Formula  System  Method  Remark  Result
β-Si₃N₄(0001) with NH₂ and NH coverages of 6.0 and 6.0 nm⁻²  etch step (*N)2(*NH)Si(SH) + HF(g) + H2O(g) → (*N)2(*NH)SiF + H2O(g) + H2S(g) (HF replacing SH, with H2O as the proton's relay), simulation box with 1.50 nm² in-plane area  HSE06-D3(BJ)//r2SCAN+rVV10 with a CCSD(T) cluster correction  r2SCAN+rVV10 missed its lab check on barriers; a barrierless path may exist; a higher saddle may lie on the way; a lower adsorbed state, with the proton already passed, may exist  activation energy from the adsorbed state 1.80 eV
(101̄0) surface of AlN with one NH₂ group on each outermost aluminum atom and one hydrogen atom on each outermost nitrogen atom  reaction NH2* + H2S → SH* + NH3 (surface group's replacement), simulation box cross-sectional area: 0.93 nm2  HSE06-D3(BJ)//r2SCAN+rVV10  not checked against measurements  initial-state adsorption energy ΔE_ads (negative if energetically favourable) -0.40 eV; energy of the separated products relative to the separated reactants -0.33 eV; energy of the separated products relative to the separated reactants for the best site identified -0.50 eV; reaction energy ΔE_r before product desorption, referenced to the separated reactants -0.73 eV; desorption energy of the gaseous byproduct 0.40 eV
Ni(110) slab, initially bare, with H surface coverage of 17.7 atoms per square nanometre  periodic surface cell, 0.68 nm² in area  r2SCAN+rVV10  from a provisional projection; its electronic state is in doubt  initial-state average ICOHP of the back bonds to Ni left unbroken, for surface Ni that gains 1 added H neighbours -1.05 eV; average back-bond ICOHP to Ni after surface modification (unbroken bonds, surface Ni with 1 added H) -0.98 eV
wurtzite beryllium monoxide  oxygen vacancy adjacent to an oxygen vacancy (VO–VO), charge +2, atom: Be with 3 O at 1.59 to 2.06 Å and 1 Be at 2.25 Å, 1.4 Å from the defect  r2SCAN ΔSCF  such values missed their lab check, which had only other elements  Be 1s core-level shift relative to the perfect crystal 0.85 eV; initial-state contribution to the Be 1s core-level shift relative to the perfect crystal 1.62 eV; final-state contribution to the Be 1s core-level shift relative to the perfect crystal -0.77 eV